bare, unpassivated amorphous Al2O3, surface O atom (bonded to 2 Al, and to O of the adsorbate; level with the adsorbate-free surface's top heavy atom) beside adsorbed atomic O, at a coverage of 0.90/nm² by r2SCAN on r2SCAN+rVV10 geometries (remark: one small patch, and a learned potential made the glass; less sure, as electrons probably drifted into a level that the hole pulls down) -> Q_Bader of O (final state, incl. core-hole charge) -0.54 e
α-cristobalite SiO2(101) with 4.9 single silanols per nm², surface O atom (bonded to H and Si, and to Hf of the adsorbate; level with the adsorbate-free surface's top heavy atom) beside the adsorbed product of the step O-Hf(C5H5)(NMe2)2* + NH3 → O-Hf(NH2)(NMe2)2* + CpH (earlier: HfCp(NMe2)3 binds at O-H and loses NMe2 as HNMe2), coverage 0.61 per nm² by r2SCAN on r2SCAN+rVV10 geometries (remark: the product may have lower forms) -> ground-state partial charge on O from Bader analysis -1.49 e, Q_Bader of O (final state, incl. core-hole charge) -0.92 e
HfO2(-111) (monoclinic, hydroxylated, 2.3 terminal OH nm⁻² + 2.3 bridging OH nm⁻²), surface O atom (bonded to 3 Hf, and to Hf of the adsorbate; 1.1 Å below the adsorbate-free surface's top heavy atom) beside the adsorbed product of the step O-HfBr3* + H2O → O-HfBr2(OH)* + HBr (earlier: HfBr4 binds at O-H and loses Br as HBr), at a coverage of 0.76/nm² by r2SCAN on r2SCAN+rVV10 geometries (remark: the product may have lower forms) -> ground-state partial charge on O from Bader analysis -1.35 e, Q_Bader of O (final state, incl. core-hole charge) -0.83 e